Calculated properties

1. Ag6BaMg4Sr [P6/mmm], (10-10) in-plane biaxial strain of +4.5%: DFT-HSE06 calculated bandgap energy 0.00 eV
2. Cu2ZnSiSSe3 [Cm], +1.6% biaxial strain in the (001) plane, other dimensions held: PET-OMat-S+D3(BJ) (machine-learned potential) frequency of the lowest Γ-point optical mode (negative values denote imaginary frequencies) 61.95 cm-1